Simulation summary

According to r2SCAN, Hg2Ru2O7 (Fd-3m) has a 5d-projected electron count per Hg site in the occupied bands of 9.8, a VBM-referenced center of mass of the occupied Hg 5d partial DOS of -5.51 eV, a 4d-projected electron count per Ru site in the occupied bands of 5.6, a VBM-referenced center of mass of the occupied Ru 4d partial DOS of -4.38 eV, a 2p-projected electron count per O site in the occupied bands of 4.9 and a VBM-referenced center of mass of the occupied O 2p partial DOS of -3.69 eV.
At the r2SCAN level, ScCuSn (P63mc) shows a 5p-projected electron count per Sn site in the occupied bands of 3.5 and a band center ε_5p − EF of occupied Sn states of -2.97 eV.
According to r2SCAN+U, RbTlUCl6 (P-31c, no. 163) has a 5f-projected electron count per U site in the occupied bands of 2.7, a VBM-referenced center of mass of the occupied U 5f partial DOS of -0.82 eV, a 3p-projected electron count per Cl site in the occupied bands of 5.4 and a VBM-referenced center of mass of the occupied Cl 3p partial DOS of -2.44 eV.
At the r2SCAN level, Hf2Cr3Al (R-3m, no. 166) shows a 5d-projected electron count per Hf site in the occupied bands of 3.0, a band center ε_5d − EF of occupied Hf states of -1.75 eV, a 3d-projected electron count per Cr site in the occupied bands of 5.0, a band center ε_3d − EF of occupied Cr states of -2.02 eV, a 3p-projected electron count per Al site in the occupied bands of 2.5 and a band center ε_3p − EF of occupied Al states of -2.88 eV.